r²SCAN-D4//PBE0-D3(BJ) run on the gas-phase reaction SiH2Cl2 + NH3 → SiH2Cl(NH2) + HCl finished: reaction enthalpy ΔHr at T = 298 K = 28.9 kJ/mol
PBEsol run on H_i in a supercell of amorphous HfO₂ between TaN(001) electrode slabs, interface 1, 2.1 Å from the electrode's surface plane, 8.0×10¹³ /cm² (remark: one site in one model) finished: electron transfer to the electrode from the defect (QTAIM/Bader), number of electrons = -0.13, net atomic charge of H from Bader analysis = -0.53 e